{"formula": "a-SiO2 surface at a coverage of 4.1 OH/nm²", "case": "band of the Si-O stretch of OH bonded to Si (mixed with the motion of the slab's own bonds; the lower in wavenumber of 2 such; one mode per cell) at the reacting site before the step O-H* + SiMe3Cl → O-SiMe2Cl* + CH4, in-plane cell area of 1.5 nm²", "xc": "rev-vdW-DF2", "remark": "not checked against measurements; one small patch, and a learned potential made the glass; less sure, as it couples to atoms that were held", "integrated IR absorption intensity per cell, polarised along the surface normal [km/mol]": 1.5}
{"formula": "chlorine-covered 2×1 silicon (001) surface", "case": "band of the antisymmetric Si-Cl stretch of Cl bonded to Si (2 modes per cell) at the reacting site after the step SiCl2(g) + Cl* → SiCl3* (at a surface Ge atom next to Si), in-plane cell area of 2.4 nm²", "xc": "PBEsol", "remark": "not checked against measurements; the product may have lower forms", "integrated IR absorption intensity per cell, polarised along the surface normal [km/mol]": 23}
{"formula": "β-Si3N4(0001) functionalized with NH2 at 6.0/nm² and NH at 6.0/nm²", "case": "band of the bend of NH bonded to two Si (the higher in wavenumber of 2 such; 3 modes per cell) at the reacting site after the step N-H* + SiH2I2 → N-SiH2I* + HI, in-plane cell area of 1.5 nm²", "xc": "rev-vdW-DF2", "remark": "not checked against measurements; the product may have lower forms", "integrated IR absorption intensity per cell, polarised along the surface normal [km/mol]": 110}